Calculations on the reaction AsHC(CH3)3* → AsH* + H* + CH2C(CH3)2(g) (β-hydride elimination; the group's β H atom goes to a surface P atom that is bonded to its site) at two bonded surface atoms (In-AsHC(CH3)3 and P-H) on otherwise uncovered (110) surface of InP (lateral cell area of 1.47 nm²) with r²SCAN+rVV10 yield a d(H–P) at the TS (bond formed) of 1.75 Å, a R(C-H) in the transition-state geometry, bond broken of 1.34 Å, a TS bond length of the shorter of the two As–C bonds that are cleaved of 3.55 Å, a transition-state interatomic distance of the As–C bond broken in the reaction, larger of two values of 4.28 Å and a lower bound on the TS imaginary frequency of 816 cm⁻¹.